Simulation summary

Compound, Symmetry, Case, Functional, Remark, Result
chalcopyrite CuBSe2, -, "Pt on the Cu site (Pt_Cu), 1 of 10 replaced", LDA, doubtful, net spin moment of the cell 0.001 μB; largest spin moment on one atom 0.000 μB
CrAsSe, P213, "neutral Cr vacancy, 24-atom cell", r2SCAN+rVV10, -, net spin moment of the cell 18 μB; largest spin moment on one atom 3.067 μB
NbPt2Pd6, C2/m, "(100) surface, 11.1 Å film", r²SCAN, -, calculated band gap 0.00 eV
BaIn3Bi, -, "(100)-cut slab, ~7 Å thick", PBEsol+D3(BJ), -, calculated band gap 0.00 eV
BaCd2, Imma, "(110) surface, 8.8 Å film", PET-MAD-S 1.6 (machine-learned potential), -, surface energy 0.64 J/m2
HfTa2MoC3, R3m, "(11-20) surface, 7.8 Å film", PBEsol, -, density of states within about 0.2 eV of the Fermi level 0.598 states/eV per atom
zircon-type LuVO4, I41/amd, "Al substituting for V, 1 in 6", r²SCAN, -, lattice constant a 7.006 Å; lattice constant c 6.239 Å; mean distance from the doped site to its 4 nearest neighbours 1.742 Å; change in volume per atom 0.117 %
Ga3P2As, P63mc, "Cd on the Ga site (Cd_Ga) (next to 1 As and 3 P), 1 of 24 replaced", PBEsol, -, substitution energy 1.25 eV